Computed values

Formula, Space group, System, Method, Remark, Result
Y3Tl, R-3m, "Hg substituting for Tl, under +0.75% of biaxial strain in the (111) plane, 1 in 9", DFT-r2SCAN, -, average DOS within approximately ±0.4 eV of the Fermi level 1.234 states/eV per atom
Hf4Zr2C3N3, Pmm2, "neutral N vacancy (site 2 of 3), 24-atom cell", DFT (LDA), -, average DOS within approximately ±0.4 eV of the Fermi level 0.263 states/eV per atom
YRu4As12, Im-3, -, vdW-DF3-opt2, -, average DOS within approximately ±0.4 eV of the Fermi level 0.405 states/eV per atom
Sc3TiFe8, R3m, "V_Fe^{0} (site 4 of 4), 36-atom host supercell", SOGGA, doubtful, average DOS within approximately ±0.4 eV of the Fermi level 0.924 states/eV per atom; spin polarization near the Fermi level -8.21 %; M_tot per cell 34.23 Bohr magnetons; largest atomic spin magnetic moment 2.025 Bohr magnetons